Compound; System; Functional; Remark; Quadrupole coupling C_Q of ¹⁷O [MHz]
amorphous InGaZnO₄ with a low mass density of 4.75 g cm⁻³; "O atom (bonded to 2 In and 1 Zn; 2.67 Å from the defect) at interstitial H (charge -1; as a hydroxyl; nearest metals Zn at 2.6 Å, In at 2.7 Å, Ga at 2.7 Å, Zn at 2.8 Å and Ga at 2.9 Å)"; LAK on r2SCAN geometries; "such values missed their lab check; a learned potential made the glass; metals trap two of the electrons, and in HSE06 such forms are almost never as stable as charge +1; includes a lasting rearrangement of the glass"; 4.71